Simulation summary

Formula, Case, Functional, Remark, Result
W at the Σ17 (530)[001] STGB in bcc Mo, one solute per 0.87 nm² of boundary area, PBEsol, only its sign in r2SCAN was checked against measurements, "Rice-Wang embrittlement energy per solute atom, signed negative for embrittlers and positive for cohesion enhancers, solute at its lowest-energy site on either fracture surface -0.01 eV"
Sn solute at the (11-21)[1-100] symmetrical tilt grain boundary in hcp Ru, one solute per 0.84 nm² of boundary area, r2SCAN, only its sign was checked against measurements; the host has moments that may be an artifact, "Rice-Wang embrittlement energy per solute atom, signed negative for embrittlers and positive for cohesion enhancers, solute at its lowest-energy site on either fracture surface -2.62 eV; ΔW_sep (solute at its lowest-energy fracture-surface site) -0.50 J/m²"
Cl at the Σ7 twist grain boundary on the (111) plane of fcc Cu, one solute per 1.16 nm² of boundary area, r2SCAN, only its sign was checked against measurements, "Rice-Wang embrittlement energy per solute atom, signed negative for embrittlers and positive for cohesion enhancers, solute not redistributed after cleavage -2.52 eV; work of separation with solute minus that without, per area (solute not moved to another surface site after cleavage) -0.35 J/m²"
fcc Rh Σ9 (114)[1-10] symmetrical tilt grain boundary with Si impurity, one solute per 1.23 nm² of boundary area, r2SCAN, only its sign was checked against measurements; the host has moments that may be an artifact; the fracture surfaces are metastable, "Rice-Wang embrittlement energy per solute atom, signed negative for embrittlers and positive for cohesion enhancers, solute at its lowest-energy site on either fracture surface -0.54 eV; ΔW_sep (solute at its lowest-energy fracture-surface site) -0.07 J/m²"
Cu at the Mo(110)/α-Al2O3(0001) coincidence interface with Al-terminated α-Al2O3, "one solute atom per 0.77 nm², with Al2O3 strained 2.4% and -3.9% to fit a 11:4 surface-cell match at 7.1° rotation", PBEsol, "the same calculation in r2SCAN missed its lab check; an idealized interface, with no sites tried inside the Al2O3; the cell's two interfaces act on each other across the thin layer", "free-surface minus interface segregation energy per solute atom (Rice-Wang, negative = embrittling), with the solute on the Mo fracture surface -0.13 eV"
interstitial C at the Σ5 (310)[001] symmetric tilt grain boundary in CsCl-type NiAl, one solute atom per 0.78 nm², PBEsol, not checked against measurements, "Rice-Wang embrittlement energy per solute atom, signed negative for embrittlers and positive for cohesion enhancers, solute at its lowest-energy site on either fracture surface -0.41 eV"
Ti at the coincidence heterointerface of Cu(111) on Si-terminated 3C-SiC(111), "one solute atom per 0.72 nm², with SiC strained -1.4% and -1.4% to fit a 13:9 surface-cell match at 13.9° rotation", RPBE, "the same calculation in r2SCAN missed its lab check; an idealized interface, with no sites tried inside the SiC; the conductor would break within itself first", "free-surface minus interface segregation energy per solute atom (Rice-Wang, negative = embrittling), with the solute on the Cu fracture surface 0.71 eV"
Cl substituting for Al at the coincidence interface of Al-terminated θ-CuAl2(001) with Ti(0001), "1 solute per 1.08 nm², 3:15 surface unit cell match, twist angle 15°, Ti strain 0.1% and -3.6%", RPBE, "the same calculation in r2SCAN missed its lab check; an idealized interface, with no sites tried inside the Ti; the partner has distorted; the interface was relaxed in a higher electronic state; the conductor would break within itself first", "change in Griffith work of interfacial separation per solute atom (Rice-Wang, negative if embrittling), solute on the CuAl2 fracture surface -1.83 eV"
N at the Ir(111)/bilayer graphene coincidence interface, "1 solute atom/0.83 nm², supercell matching 13:16 surface cells, rotation θ = 13.9°, ε(graphene) = -0.5%, -0.5%", r2SCAN+rVV10, "the same calculation in r2SCAN missed its lab check; an idealized interface, with no sites tried inside the graphene", "free-surface minus interface segregation energy per solute atom (Rice-Wang, negative = embrittling), with the solute on the Ir fracture surface -0.18 eV; change in work of separation per unit area (solute on the Ir fracture surface) -0.03 J/m²"
manganese at the coherent interface between Rh(111) and Ru(0001), "1 solute per 0.75 nm², 1:1 surface unit cell match, twist angle 0°, Ru strain -0.6% and -0.6%", RPBE, "the same calculation in r2SCAN missed its lab check; an idealized interface, with no sites tried inside the Ru; the conductor would break within itself first", "free-surface minus interface segregation energy per solute atom (Rice-Wang, negative = embrittling), with the solute on the Rh fracture surface -0.10 eV"
θ-CuAl2 (101)[010] STGB with interstitial F, one solute per 0.92 nm² of boundary area, RPBE, not checked against measurements; a lower structure of the clean boundary exists, "Rice-Wang embrittlement energy per solute atom, signed negative for embrittlers and positive for cohesion enhancers, solute at its lowest-energy site on either fracture surface -0.92 eV"
Co at the Cu(111)/β-Si3N4(0001) coincidence interface, "one solute atom per 0.50 nm², with Si3N4 strained -0.3% and -0.3% to fit a 9:1 surface-cell match at 0° rotation", PBEsol, "the same calculation in r2SCAN missed its lab check; an idealized interface, with no sites tried inside the Si3N4; the conductor would break within itself first; the fracture surfaces are metastable", "free-surface minus interface segregation energy per solute atom (Rice-Wang, negative = embrittling), with the solute on the Cu fracture surface 0.47 eV"